Calculated properties

Be2GeSiAs4 (space group I-4), hole carriers by HSE06+SOC => 900 K Seebeck coefficient when doped to 1e+18 carriers per cubic centimeter 620 μV K⁻¹, 900 K Seebeck coefficient when doped to 1e+19 carriers per cubic centimeter 424 μV K⁻¹, 900 K Seebeck coefficient when doped to 1e+20 carriers per cubic centimeter 238 μV K⁻¹, 900 K Seebeck coefficient when doped to 1e+21 carriers per cubic centimeter 99 μV K⁻¹
LiNO3·3H2O (space group Cmcm), electrons as charge carriers by HSE06+SOC => 900 K Seebeck coefficient when doped to 1e+18 carriers per cubic centimeter -756 μV K⁻¹, 900 K Seebeck coefficient when doped to 1e+19 carriers per cubic centimeter -558 μV K⁻¹, 900 K Seebeck coefficient when doped to 1e+20 carriers per cubic centimeter -360 μV K⁻¹, 900 K Seebeck coefficient when doped to 1e+21 carriers per cubic centimeter -165 μV K⁻¹
ordered MgTe0.5Se0.5 (space group P3m1), electrons as charge carriers by r2SCAN+SOC => 900 K Seebeck coefficient when doped to 1e+18 carriers per cubic centimeter -450 μV K⁻¹, 900 K Seebeck coefficient when doped to 1e+19 carriers per cubic centimeter -257 μV K⁻¹, 900 K Seebeck coefficient when doped to 1e+20 carriers per cubic centimeter -98 μV K⁻¹
Y4N2Te2S (space group C2/m), electrons as charge carriers by r2SCAN+SOC (remark: The undoped crystal's own electrons and holes change the coefficient by 10 μV/K or more up to 10¹⁸ per cm³ at 900 K, and the second set's often at heavier doping and lower temperature too. Those values hang on the gap, and on giving electrons and holes the same relaxation time. r2SCAN usually makes a gap too narrow. HSE06 gives these bands a gap of 1.51 eV) => 900 K Seebeck coefficient when doped to 1e+18 carriers per cubic centimeter -623 μV K⁻¹, 900 K Seebeck coefficient when doped to 1e+19 carriers per cubic centimeter -474 μV K⁻¹, 900 K Seebeck coefficient when doped to 1e+20 carriers per cubic centimeter -277 μV K⁻¹, 900 K Seebeck coefficient when doped to 1e+21 carriers per cubic centimeter -84 μV K⁻¹
Ca4NiO6 (space group R-3c), hole carriers by r2SCAN+U+SOC (remark: The holes are so heavy that they may hop rather than move in bands, which the calculation assumes) => 900 K Seebeck coefficient when doped to 1e+18 carriers per cubic centimeter 893 μV K⁻¹, 900 K Seebeck coefficient when doped to 1e+19 carriers per cubic centimeter 697 μV K⁻¹, 900 K Seebeck coefficient when doped to 1e+20 carriers per cubic centimeter 499 μV K⁻¹, 900 K Seebeck coefficient when doped to 1e+21 carriers per cubic centimeter 301 μV K⁻¹
Sc2OSe2 (space group C2/m), electrons as charge carriers by r2SCAN+SOC => 900 K Seebeck coefficient when doped to 1e+18 carriers per cubic centimeter -684 μV K⁻¹, 900 K Seebeck coefficient when doped to 1e+19 carriers per cubic centimeter -488 μV K⁻¹, 900 K Seebeck coefficient when doped to 1e+20 carriers per cubic centimeter -292 μV K⁻¹, 900 K Seebeck coefficient when doped to 1e+21 carriers per cubic centimeter -112 μV K⁻¹
NaHgPO4 (space group Cmcm), electrons by HSE06+SOC => 900 K Seebeck coefficient when doped to 1e+18 carriers per cubic centimeter -531 μV K⁻¹, 900 K Seebeck coefficient when doped to 1e+19 carriers per cubic centimeter -335 μV K⁻¹, 900 K Seebeck coefficient when doped to 1e+20 carriers per cubic centimeter -153 μV K⁻¹
monoclinic RbH2PO4 (space group P21/m), electrons by HSE06+SOC => 900 K Seebeck coefficient when doped to 1e+18 carriers per cubic centimeter -545 μV K⁻¹, 900 K Seebeck coefficient when doped to 1e+19 carriers per cubic centimeter -348 μV K⁻¹, 900 K Seebeck coefficient when doped to 1e+20 carriers per cubic centimeter -164 μV K⁻¹
Zn2TiF8 (space group C2/m), electrons by HSE06+SOC (remark: The electrons are so heavy that they may hop rather than move in bands, which the calculation assumes) => 900 K Seebeck coefficient when doped to 1e+18 carriers per cubic centimeter -841 μV K⁻¹, 900 K Seebeck coefficient when doped to 1e+19 carriers per cubic centimeter -642 μV K⁻¹, 900 K Seebeck coefficient when doped to 1e+20 carriers per cubic centimeter -444 μV K⁻¹, 900 K Seebeck coefficient when doped to 1e+21 carriers per cubic centimeter -246 μV K⁻¹
ordered In0.25Al0.75N (space group Cm), hole carriers by HSE06+SOC => 900 K Seebeck coefficient when doped to 1e+18 carriers per cubic centimeter 760 μV K⁻¹, 900 K Seebeck coefficient when doped to 1e+19 carriers per cubic centimeter 562 μV K⁻¹, 900 K Seebeck coefficient when doped to 1e+20 carriers per cubic centimeter 364 μV K⁻¹, 900 K Seebeck coefficient when doped to 1e+21 carriers per cubic centimeter 178 μV K⁻¹
InP3O9 (space group Cc), electrons as charge carriers by r2SCAN+SOC => 900 K Seebeck coefficient when doped to 1e+18 carriers per cubic centimeter -570 μV K⁻¹, 900 K Seebeck coefficient when doped to 1e+19 carriers per cubic centimeter -373 μV K⁻¹, 900 K Seebeck coefficient when doped to 1e+20 carriers per cubic centimeter -186 μV K⁻¹
Pd5GaAs (space group P4/mmm), electrons as charge carriers by r2SCAN+SOC (remark: The undoped crystal's own electrons and holes change the coefficient by 10 μV/K or more up to 10²¹ per cm³ at 300 K, up to 10²¹ at 600 K and up to 10²¹ at 900 K, and the second set's often at heavier doping and lower temperature too. Those values, of which some even have their sign reversed, hang on the overlap, and on giving electrons and holes the same relaxation time. r2SCAN can close a real gap) => 900 K Seebeck coefficient when doped to 1e+18 carriers per cubic centimeter 9 μV K⁻¹, 900 K Seebeck coefficient when doped to 1e+19 carriers per cubic centimeter 9 μV K⁻¹, 900 K Seebeck coefficient when doped to 1e+20 carriers per cubic centimeter 8 μV K⁻¹, 900 K Seebeck coefficient when doped to 1e+21 carriers per cubic centimeter -3 μV K⁻¹
CuInTeS (space group Cc), hole carriers by r2SCAN+SOC (remark: The undoped crystal's own electrons and holes change the coefficient by 10 μV/K or more up to 10¹⁸ per cm³ at 600 K and up to 10¹⁹ at 900 K, and the second set's often at heavier doping and lower temperature too. Those values, of which some even have their sign reversed, hang on the gap, and on giving electrons and holes the same relaxation time. r2SCAN usually makes a gap too narrow. HSE06 gives these bands a gap of 1.00 eV) => 900 K Seebeck coefficient when doped to 1e+18 carriers per cubic centimeter -137 μV K⁻¹, 900 K Seebeck coefficient when doped to 1e+19 carriers per cubic centimeter 309 μV K⁻¹, 900 K Seebeck coefficient when doped to 1e+20 carriers per cubic centimeter 322 μV K⁻¹, 900 K Seebeck coefficient when doped to 1e+21 carriers per cubic centimeter 154 μV K⁻¹
Cu2ZnSiTe2Se2 (space group C2), hole carriers by r2SCAN+SOC (remark: The undoped crystal's own electrons and holes change the coefficient by 10 μV/K or more up to 10¹⁸ per cm³ at 600 K and up to 10¹⁹ at 900 K, and the second set's often at heavier doping and lower temperature too. Those values, of which some even have their sign reversed, hang on the gap, and on giving electrons and holes the same relaxation time. r2SCAN usually makes a gap too narrow. HSE06 gives these bands a gap of 1.24 eV) => 900 K Seebeck coefficient when doped to 1e+18 carriers per cubic centimeter -2 μV K⁻¹, 900 K Seebeck coefficient when doped to 1e+19 carriers per cubic centimeter 455 μV K⁻¹, 900 K Seebeck coefficient when doped to 1e+20 carriers per cubic centimeter 298 μV K⁻¹, 900 K Seebeck coefficient when doped to 1e+21 carriers per cubic centimeter 145 μV K⁻¹
Sr2NH (space group R-3m), electrons as charge carriers by r2SCAN+SOC => 900 K Seebeck coefficient when doped to 1e+18 carriers per cubic centimeter -712 μV K⁻¹, 900 K Seebeck coefficient when doped to 1e+19 carriers per cubic centimeter -514 μV K⁻¹, 900 K Seebeck coefficient when doped to 1e+20 carriers per cubic centimeter -319 μV K⁻¹, 900 K Seebeck coefficient when doped to 1e+21 carriers per cubic centimeter -148 μV K⁻¹
Cu2HgSiTe2S2 (space group C2), holes by HSE06+SOC => 900 K Seebeck coefficient when doped to 1e+18 carriers per cubic centimeter 613 μV K⁻¹, 900 K Seebeck coefficient when doped to 1e+19 carriers per cubic centimeter 438 μV K⁻¹, 900 K Seebeck coefficient when doped to 1e+20 carriers per cubic centimeter 263 μV K⁻¹, 900 K Seebeck coefficient when doped to 1e+21 carriers per cubic centimeter 137 μV K⁻¹
trirutile Al2TeO6, electrons as charge carriers by r2SCAN+SOC => 900 K Seebeck coefficient when doped to 1e+18 carriers per cubic centimeter -540 μV K⁻¹, 900 K Seebeck coefficient when doped to 1e+19 carriers per cubic centimeter -344 μV K⁻¹, 900 K Seebeck coefficient when doped to 1e+20 carriers per cubic centimeter -163 μV K⁻¹, 900 K Seebeck coefficient when doped to 1e+21 carriers per cubic centimeter -63 μV K⁻¹
Cu2Al2Te3S (space group C2), holes by HSE06+SOC => 900 K Seebeck coefficient when doped to 1e+18 carriers per cubic centimeter 658 μV K⁻¹, 900 K Seebeck coefficient when doped to 1e+19 carriers per cubic centimeter 462 μV K⁻¹, 900 K Seebeck coefficient when doped to 1e+20 carriers per cubic centimeter 278 μV K⁻¹, 900 K Seebeck coefficient when doped to 1e+21 carriers per cubic centimeter 137 μV K⁻¹
ZnSb2F8 (space group C2/m), electrons as charge carriers by HSE06+SOC => 900 K Seebeck coefficient when doped to 1e+18 carriers per cubic centimeter -773 μV K⁻¹, 900 K Seebeck coefficient when doped to 1e+19 carriers per cubic centimeter -574 μV K⁻¹, 900 K Seebeck coefficient when doped to 1e+20 carriers per cubic centimeter -377 μV K⁻¹, 900 K Seebeck coefficient when doped to 1e+21 carriers per cubic centimeter -186 μV K⁻¹
SrBi2B4O10 (space group P-1), hole carriers by HSE06+SOC => 900 K Seebeck coefficient when doped to 1e+18 carriers per cubic centimeter 762 μV K⁻¹, 900 K Seebeck coefficient when doped to 1e+19 carriers per cubic centimeter 563 μV K⁻¹, 900 K Seebeck coefficient when doped to 1e+20 carriers per cubic centimeter 364 μV K⁻¹, 900 K Seebeck coefficient when doped to 1e+21 carriers per cubic centimeter 163 μV K⁻¹
Sr2Ca2BiSbO (space group I4mm), electrons by r2SCAN+SOC (remark: The undoped crystal's own electrons and holes change the coefficient by 10 μV/K or more up to 10¹⁸ per cm³ at 900 K, and the second set's often at heavier doping and lower temperature too. Those values hang on the gap, and on giving electrons and holes the same relaxation time. r2SCAN usually makes a gap too narrow. HSE06 gives these bands a gap of 0.90 eV) => 900 K Seebeck coefficient when doped to 1e+18 carriers per cubic centimeter -399 μV K⁻¹, 900 K Seebeck coefficient when doped to 1e+19 carriers per cubic centimeter -289 μV K⁻¹, 900 K Seebeck coefficient when doped to 1e+20 carriers per cubic centimeter -128 μV K⁻¹
MgZrPt2Sb2 (space group I-42d), holes by HSE06+SOC => 900 K Seebeck coefficient when doped to 1e+18 carriers per cubic centimeter 204 μV K⁻¹, 900 K Seebeck coefficient when doped to 1e+19 carriers per cubic centimeter 338 μV K⁻¹, 900 K Seebeck coefficient when doped to 1e+20 carriers per cubic centimeter 193 μV K⁻¹, 900 K Seebeck coefficient when doped to 1e+21 carriers per cubic centimeter 78 μV K⁻¹
La3YO6 (space group Ia-3), hole carriers by r2SCAN+SOC => 900 K Seebeck coefficient when doped to 1e+18 carriers per cubic centimeter 762 μV K⁻¹, 900 K Seebeck coefficient when doped to 1e+19 carriers per cubic centimeter 564 μV K⁻¹, 900 K Seebeck coefficient when doped to 1e+20 carriers per cubic centimeter 367 μV K⁻¹, 900 K Seebeck coefficient when doped to 1e+21 carriers per cubic centimeter 184 μV K⁻¹
CaB6 (space group Pm-3m), holes by HSE06+SOC => 900 K Seebeck coefficient when doped to 1e+18 carriers per cubic centimeter 25 μV K⁻¹, 900 K Seebeck coefficient when doped to 1e+19 carriers per cubic centimeter 186 μV K⁻¹, 900 K Seebeck coefficient when doped to 1e+20 carriers per cubic centimeter 241 μV K⁻¹, 900 K Seebeck coefficient when doped to 1e+21 carriers per cubic centimeter 98 μV K⁻¹